When monoclinic ordered CsNiCl₁.₅I₁.₅ [Cm, #8] (spin-polarized, FM) is calculated with HSE03, the theoretical band-gap energy is 2.56 eV.

We ran WC on trigonal ordered Sc₀.₅In₀.₅N [P3m1, #156] ((0001) plane strained biaxially by -3%, remaining dimensions unchanged) and found that its theoretical band-gap energy is 1.61 eV.

When trigonal ordered WReS₂.₅Se₁.₅ [P3m1, #156] is calculated with PBE+D3(BJ), the theoretical band-gap energy is 0.00 eV.

When rhombohedral YSc₂In₂N₅ [R3̄m, #166] (uniaxial strain ε = +2% along [11̄00]) is calculated with PW91, the theoretical band-gap energy is 1.30 eV.

When cubic CsO4Cl [F-43m] (+3.6% biaxial strain in the (111) plane) is calculated with HSE06@PBE, the theoretical band-gap energy is 7.09 eV.

When monoclinic Y₃Sc₂In₃N₈ [Cm, #8] ((010) plane strained biaxially by +3%, remaining dimensions unchanged) is calculated with DFT (PBEsol), the theoretical band-gap energy is 0.95 eV.

We ran DFT (PBE) on LaAgOS [I-4m2] (on the lattice of YAgOS) and found that its theoretical band-gap energy is 0.21 eV.

In experiments on unstrained Sn (α), the band gap is 0.0 eV (300 K, direct). When Sn [Fm-3m] (+2.4% uniaxial strain along [111]) is calculated with PW91, the theoretical band-gap energy is 0.00 eV.